Calculated properties

r²SCAN predicts that a neutral Ti vacancy in TiMo5PtAl (Pmm2) (32-atom cell) has a D(E) averaged from about 0.4 eV below to about 0.4 eV above EF of 0.862 states/eV per atom.
HISS predicts that Zr_Mo in gamma-MoC (1 in 18) has a D(E) averaged from about 0.4 eV below to about 0.4 eV above EF of 0.194 states/eV per atom.
r²SCAN predicts that tetragonal CoPt4Pd (#123) has a D(E) averaged from about 0.4 eV below to about 0.4 eV above EF of 1.131 states/eV per atom, a spin polarization around the Fermi energy of -27.61 % and a maximum local spin moment of 2.252 Bohr magnetons.
PBEsol predicts that neutral Mg_V (site 4 of 4) in monoclinic MgV4O8 (#6) (26-atom cell) has a D(E) averaged from about 0.4 eV below to about 0.4 eV above EF of 0.430 states/eV per atom, a total spin magnetic moment of the cell of 9 Bohr magnetons and a maximum local spin moment of 1.200 Bohr magnetons.